Computed values

ZrO₂ (polar orthorhombic Pca2₁) doped with In on 6.25% of the cation sublattice and charge-balanced by vacancies on 1.56% of O sites, film orientation (111), 0% biaxial strain, Zr₃₀In₂O₆₃ simulation cell, one quasi-random structure / r2SCAN+rVV10 (remark: not checked against measurements) / lattice parameter a 5.276 angstrom / b-axis length 5.069 angstrom / c 5.096 angstrom
Mg-doped Al₀.₇₅Sc₀.₂₅N in the planar-constrained layered hexagonal phase (6.25% cation substitution, compensating vacancies at 2.08% of N sites), zero pressure, one Al₃₃Sc₁₂Mg₃N₄₇ SQS / LDA (remark: not checked against measurements) / lattice parameter a 3.395 angstrom / c 4.207 angstrom
rutile-structured TiO₂ with 1 magnesium substituted for titanium and 2 interstitially incorporated hydrogen per 8 formula units, lowest-energy arrangement identified, zero stress, space group Cm (No. 8), axes of the ideal rutile cell with a ≤ b / LDA (remark: not checked against measurements) / lattice parameter a 4.474 angstrom / cell length b 4.691 angstrom / lattice constant c 2.934 angstrom / V/f.u. 30.79 Å3 / maximum angular distortion of the unit cell from 90° 1.0 deg
hexagonal wurtzite ZnO, relaxed lattice, no epitaxial constraint / r2SCAN+rVV10 / lattice parameter a 3.225 angstrom / c 5.197 angstrom
wurtzite Al₀.₆₇Sc₀.₃₃N co-doped with Mg on 4.17% of cation sites and O on 4.17% of anion sites, zero pressure, one Al₃₀Sc₁₆Mg₂N₄₆O₂ SQS / LDA (remark: not checked against measurements) / lattice parameter a 3.266 angstrom / c 4.867 angstrom
rutile-structured TiO₂ with 1 aluminum substituted for titanium and 1 interstitially incorporated hydrogen per 8 formula units, (110) film, -2% biaxial misfit strain, most stable of the configurations tested, P1 phase, ideal rutile frame with a ≤ b / PBEsol (remark: not checked against measurements) / lattice parameter a 4.494 angstrom / cell length b 4.654 angstrom / lattice constant c 2.876 angstrom / V/f.u. 30.04 Å3 / maximum angular distortion of the unit cell from 90° 2.8 deg
rock salt Al0.75Sc0.25N with In on 4.17% of the cation sites, stress-free, one quasi-random Al34Sc12In2N48 cell / LDA (remark: not checked against measurements) / lattice parameter a 4.166 angstrom
rutile TiO₂ codoped with 1 Dy_Ti and 1 F_O per 8 f.u., lowest-energy arrangement identified, zero stress, space group Cm (No. 8), axes of the ideal rutile cell with a ≤ b / r2SCAN+rVV10 (remark: not checked against measurements) / lattice parameter a 4.682 angstrom / cell length b 4.682 angstrom / lattice constant c 3.029 angstrom / V/f.u. 33.16 Å3 / maximum angular distortion of the unit cell from 90° 2.9 deg